Simulation summary

According to PBEsol+DMFT, niobium sulfide (NbS) [P-6m2] has a largest local d moment surviving at long times in the paramagnet of 0.134 μ_B and a largest instantaneous d-shell magnetic moment of 1.715 μ_B.
At the PBEsol+DMFT level, Ag on the Na site in juangodoyite Na2CuC2O6 [P2_1/c] (1 in 8) shows a largest local d moment surviving at long times in the paramagnet of 0.840 μ_B and a largest instantaneous d-shell magnetic moment of 0.931 μ_B.
According to PBEsol+DMFT, scandium aluminum titanium oxide (ScAlTiO5) [Cmc2_1] has a largest local d moment surviving at long times in the paramagnet of 0.041 μ_B and a largest instantaneous d-shell magnetic moment of 1.171 μ_B.
According to PBEsol+DMFT, nickel lead arsenide (Ni5PbAs) [P4/mmm] has a largest local d moment surviving at long times in the paramagnet of 0.068 μ_B, a largest instantaneous d-shell magnetic moment of 0.980 μ_B and a quasi-particle mass in units of the bare band mass of 1.425.
According to PBEsol+DMFT, P on the Se site (next to 2 Hf and 1 V) in hafnium zirconium vanadium selenide (Hf2ZrV2Se10) [C2/m] (5% P) has a largest local d moment surviving at long times in the paramagnet of 1.246 μ_B and a largest instantaneous d-shell magnetic moment of 2.073 μ_B.
According to PBEsol+DMFT, V substituting for Pt in 1T-PtS2 [P-3m1] (25% V) has a largest local d moment surviving at long times in the paramagnet of 1.907 μ_B and a largest instantaneous d-shell magnetic moment of 2.474 μ_B.
At the PBEsol+DMFT level, Sn on the In site in nickel indium nitride (Ni6In2N) [Fm-3m] (1 in 8) shows a largest local d moment surviving at long times in the paramagnet of 0.071 μ_B and a largest instantaneous d-shell magnetic moment of 1.024 μ_B.
At the PBEsol+DMFT level, Fe substituting for Cr in Zr2CrZn [P4/mmm] (1 in 8) shows a largest local d moment surviving at long times in the paramagnet of 2.493 μ_B and a largest instantaneous d-shell magnetic moment of 3.055 μ_B.